ferroelectric orthorhombic HfO<sub>2</sub>, complex formed by a carbon-for-oxygen substitution and a nitrogen-for-oxygen substitution, charge 0, at a 4-fold site of O, C1 symmetry, local vibrational mode: the only one, mainly a stretch of N-C / HSE06 at r²SCAN's lattice (remark: its lab check passed, but had no case like this) / mode frequency (harmonic): 1026 cm⁻¹
hydroxylated (101) face of α-cristobalite SiO<sub>2</sub> with 4.9 OH nm⁻² present as single silanols, band of the Si-O stretch of OH bonded to Si (mixed with the motion of the slab's own bonds; bend of OH bonded to Si; the higher in wavenumber of 2 such; 2 modes per cell) at the reacting site after the step O-H* + SiMe2(NMe2)2 → O-SiMe2(NMe2)* + HNMe2, 1.6 nm² surface cell / r²SCAN+rVV10 (remark: such values missed their lab check in r2SCAN+rVV10; the product may have lower forms) / intensity-weighted average harmonic wavenumber: 969 cm⁻¹
zinc-blende InP [F-43m], complex formed by a carbon-for-phosphorus substitution and a selenium-for-phosphorus substitution, charge 0, Cs symmetry, local vibrational mode: the highest of 3, mainly a stretch of In-C / RPBE at r²SCAN's lattice / ω<sub>harm</sub> (64-site cell, 1 k-point): 536 cm⁻¹
bare Ir(111), band of the skeletal bend at CH bonded to two C and Pt (mixed with the skeletal bend at C bonded to three C; the lower in wavenumber of 2 such; 2 modes per cell) at the reacting site after the step Pt(MeCp)Me3 → Pt(MeCp)Me2* + Me*, 1.0 nm² cell / rev-vdW-DF2 (remark: such values missed their lab check in r2SCAN+rVV10; other bonds also changed, which the equation doesn't show; the product may have lower forms) / intensity-weighted average harmonic wavenumber: 306 cm⁻¹
zinc-blende Si<sub>0.5</sub>Ge<sub>0.5</sub>, complex formed by a boron-for-germanium substitution and the silicon vacancy, an ordered alloy, charge +1, C3v symmetry, local vibrational mode: the 4th highest of 4, 2-fold degenerate, in a phonon gap / r²SCAN (remark: its lab check passed, but had no case like this) / mode frequency (harmonic): 274 cm⁻¹ / harmonic LVM frequency for ¹⁰B instead of ¹¹B at the defect B site: 276 cm⁻¹
(0001)-oriented α-Al<sub>2</sub>O<sub>3</sub> with a hydroxylated surface (15.3 bridging OH sites/nm²), band of the C-O stretch of CO bonded to Ru (the lower in wavenumber of 2 such; one mode per cell) at the reacting site after the step Ru(dmbd)(CO)3 → Ru(dmbd)(CO)2* + CO (dmbd = 2,3-dimethylbutadiene), 1.4 nm² surface cell / rev-vdW-DF2 (remark: such values missed their lab check in r2SCAN+rVV10; the product may have lower forms) / harmonic normal-mode frequency: 1916 cm⁻¹
O/Ru(0001) at θ = 1/4 ML, hcp hollow sites, (2×2), band of the skeletal bend at C bonded to three C, Pt and Ru (mixed with the rock of CH2 bonded to C and Ru; skeletal bend at CH bonded to two C and Pt; the 4th highest in wavenumber of 4 such; one mode per cell) at the reacting site after the step Pt(MeCp)Me3 → C9H15Pt* + H* (Pt(MeCp)Me3 dissociates at a C-H bond of the ring's methyl), 1.0 nm² surface cell / GGA-PBEsol (remark: such values missed their lab check in r2SCAN+rVV10; the product may have lower forms) / harmonic normal-mode frequency: 396 cm⁻¹
ordered Hf<sub>0.5</sub>Zr<sub>0.5</sub>O<sub>2</sub> [Pc], complex formed by a carbon-for-oxygen substitution and a silicon-for-hafnium substitution, polar orthorhombic phase, Hf and Zr in alternate (001) planes, charge -2, at a 4-fold site of O, C1 symmetry, local vibrational mode: the highest of 3 / RPBE at r²SCAN's lattice (remark: its lab check passed, but had no case like this; the structure may be metastable in r2SCAN) / mode frequency (harmonic): 891 cm⁻¹